interstitial H near the interface of Si4O5N2 on Si(001), 1.3 Å into the Si from interface 1, bonded to 1 Si at charge +1, bonded to 1 Si at charge -1 | r²SCAN (remark: one site in one model; includes a wider rearrangement of the stack; a lower state of another sort isn't counted; not converged with the cell's size; its depth differs with its charge; the same calculation in HSE06 missed its lab check) | effective correlation energy U (charge 0): -1.37 eV
an isolated pair of neutral Mg and Tc atoms, lowest electronic state found, relative to the separate atoms | scalar-relativistic CCSD(T) (remark: not checked against measurements) | interaction energy (2.4 Å apart): 0.262 eV
monoclinic HfO2 (space group P21/c), V(O) center, charge +1, spin 1/2, on the O site with 3 Hf at a mean 2.08 Å, about C1 symmetry, nucleus: Hf with 7 O at 2.04 to 2.25 Å, 3.39 Å from the atom with the most spin | HSE06 (remark: hardly checked against measurements for such a metal; the orbital term is left out, and may be large; the isotropic part lacks core polarization) | principal ¹⁷⁷Hf hyperfine value (smallest in size): 13.8 MHz | principal ¹⁷⁷Hf hyperfine value (middle in size): 14.3 MHz | principal ¹⁷⁷Hf hyperfine value (largest in size): 15.3 MHz
clean gold (111) surface, ordered monolayer of the phosphonic acid C12H27O3P (R-PO(OH)2 → RPO3* + H2, R = dodecyl), 3.43 molecules per nm², 1 per cell | rev-vdW-DF2 (remark: this kind of calculation missed its lab check; without the herringbone reconstruction) | monolayer thickness (from the uncoated surface's top atom to the molecules', not counting H): 13.1 Å
Al(CH3)Cl* dissociation into AlCl* and CH3* on W(110) | r²SCAN+rVV10//rev-vdW-DF2 (remark: the same calculation in rev-vdW-DF2 missed its lab check; a bond is so stretched that an adsorbate may be little more than its pieces; the barrier may be far too high, as the path may not begin at the reactant's lowest pose) | activation barrier from the adsorbed reactant: 0.65 eV
amorphous In-Ga-Zn oxide (In:Ga:Zn = 4:1:1), In atom (bonded to 4 O at 2.05 to 2.10 Å), defect-free, quenched sample 3 | r²SCAN with semicore states (remark: such values missed their lab check, which had only other elements; a learned potential made the glass) | quadrupole coupling C_Q of ¹¹⁵In: 75 MHz
reaction 1/2 [RhCl(PF3)2]2(g) + 3/2 Al(C2H5)3(g) → RhAl(s) + 1/2 Al(C2H5)Cl2(g) + 2 PF3(g) + 2 C2H4(g) + 2 C2H6(g) | optB88-vdW//rev-vdW-DF2 (remark: this method missed its lab check, putting depositions too far uphill) | electronic reaction energy: -1.76 eV | reaction free energy with each gas at 1 bar (200 °C): -4.95 eV | reaction free energy with each gas at 1 bar (300 °C): -5.56 eV | reaction free energy with each gas at 1 bar (400 °C): -6.15 eV
Si(111) with one H on each top Si atom, etch step (*Si)SiBr3 + Br(g) → *Si• + SiBr4(g) (Br• breaking the last Si-Si back bond), 1.15 nm² cell | r²SCAN+rVV10 (remark: its electronic state is in doubt) | zero-point correction to the activation barrier (from the adsorbed state): -0.01 eV
pristine Ru(0001), reaction [C4H9S]* + HfCpCl3 → Cl* + [C4H9S]Hf(C5H5)Cl2 (HfCpCl3 = trichloro(cyclopentadienyl)hafnium) at a full inhibitor layer of butanethiol (bound by BuSH → C4H9S* + ½ H2; 5.7 per nm²), less one molecule per cell,, 1.57 nm² cell | optB88-vdW//r²SCAN+rVV10 (remark: not checked against measurements) | reaction energy (from the separated reactants to the separated products): 0.91 eV
gaseous ZnHI, name: hydridoiodozinc | ωB97M-V without VV10//ωB97X-D3(BJ) | dipole moment: 1.29 D
InGaZnO4 (amorphous), Zn atom (bonded to 4 O; 3.17 Å from the defect) at interstitial H (charge -1; as a hydroxyl; nearest metals Zn at 2.3 Å, Zn at 2.5 Å, Ga at 2.6 Å, Zn at 2.6 Å and Ga at 2.7 Å) | r²SCAN (remark: not checked against measurements; a learned potential made the glass; metals trap two of the electrons, and in HSE06 such forms are almost never as stable as charge +1; without the cell's charged background, about 0.2 eV higher per unit of positive charge; with the core hole its sign may differ) | initial-state Zn 1s binding-energy shift (relative to its element's mean in the defect-free film): 0.06 eV | initial-state Zn 1s binding-energy shift (relative to the same atom without the defect): 0.14 eV
the Σ61 (650)[001] symmetric tilt grain boundary in fcc Ir | r²SCAN (remark: this method missed its lab check) | grain boundary energy: 1.447 J/m² | excess volume per area: 0.24 Å
aqueous-phase reaction between HF and Si(OSiH3)3(NHSiH3) forming SiF(OSiH3)3 and SiH3(NH2), undissociated molecules at 1 mol/L in pure water, no explicit solvent | r²SCAN-D4/SMD//B3LYP-D4 (remark: checked against only a few measurements; the continuum hydrates HF too weakly) | Gibbs energy of reaction at 25 °C: -71.6 kJ/mol
gaseous AlCl3(thf), name: trichloro(tetrahydrofuran)aluminium | ωB97X-D3(BJ) | zero-point energy: 3.422 eV
gas-phase dissociative electron attachment e⁻ + TiCpH3 → TiH3 + Cp⁻ | PBE0-D3(BJ)//ωB97X-D3(BJ) (remark: not checked against measurements) | thermochemical threshold energy at 0 K: 2.14 eV
breaking of the germanium–germanium bond in Ge(GeH3)(OH)2-GeH3 (a molecular model of germanium) by H3PO4-assisted reaction with liquid water, 3 further explicit waters, etchant at 1 mol/L, direct path with no adduct | r²SCAN-D4/SMD//B3LYP-D4 (remark: this method missed its lab check; in ωB97M-V/SMD it lies below a neighboring minimum, so is no barrier from that side) | Gibbs energy of the first transition state relative to the separated reactants (Ge-O forms, Ge-Ge breaks and H transfer, 25 °C): 124.5 kJ/mol